Calculated properties

unsupported (011) nanosheet comprising 8 cationic layers of orthorhombic Pca21-ZrO2, polarization along c, HCl adsorbed on both sides, 3 per side per 38 Å² surface cell by r²SCAN+rVV10 (remark: not checked against measurements; it may have no barrier to the lower form; only metastable) => mid-film polar off-centering as a proportion of bulk, measured along the bulk off-centering direction 47 %, magnitude of the in-plane relative cation–anion displacement in the middle of the slab 0.137 Å, mid-film polar displacement δz (cations relative to anions, z toward the positive face) 0.053 Å
a free-standing (101) film of 8 cation layers cut from polar orthorhombic (Pca21) Hf0.5Zr0.5O2, polar axis c, Hf and Zr in alternate planes, with 1 HCl taken up on each face per 37 Å² cell by r²SCAN+rVV10 (remark: not checked against measurements; it may have no barrier to the lower form; only metastable) => mid-film polar off-centering as a proportion of bulk, measured along the bulk off-centering direction 53 %, magnitude of the in-plane relative cation–anion displacement in the middle of the slab 0.160 Å, mid-film polar displacement δz (cations relative to anions, z toward the positive face) 0.056 Å